DFT results

crystal; system; functional; result
the first transition state in the aqueous cleavage of the Si-N bond of Si(NH2)3-NH2 (a cluster model of silicon nitride) by F⁻ with NH4⁺; "3 further explicit waters, etchant at 1 mol/L, its parts already together, associative path; at this point: Si-F forms"; ωB97M-V/SMD//B3LYP-D4; "WBI(Si–N_leaving) 0.80; q_IAO(central Si) 1.74 e; IAO charge on the leaving N -1.00 e; WBI(Si–F, forming) 0.18"
the first intermediate in the aqueous cleavage of the Si-N bond of Si(NH2)2(OH)-NHSiH3 (a cluster model of silicon nitride) by F⁻ with NH4⁺; "3 further explicit waters, etchant at 1 mol/L, its parts already together, associative path; at this point: adduct"; ωB97M-V/SMD//B3LYP-D4; "WBI(Si–N_leaving) 0.74; q_IAO(central Si) 1.78 e; IAO charge on the leaving N -1.18 e; WBI of the newly formed Si–F bond 0.39"